chalcopyrite-type BeSiP₂ / r²SCAN / bulk elastic modulus 100 GPa
TlCu₃O₆ (Cmmm) / r2SCAN+U / maximum local magnetic moment 0.93 μ_B / net magnetization 0.00 T / FM stabilisation energy against the most favourable competing order -26 meV per magnetic atom
Sc₂WCoOs₄B₂ (P2/m) / r²SCAN / enthalpy of formation -0.4 eV per atom
Hg₂PoTe (Cmmm) / r2SCAN+rVV10 / density 7.97 g/cm³ / decomposition energy ΔE_d (compound minus competing phases) 70 meV atom⁻¹ / atomisation energy per atom 1.64 eV per atom / N(E_F) 0.01 per eV per atom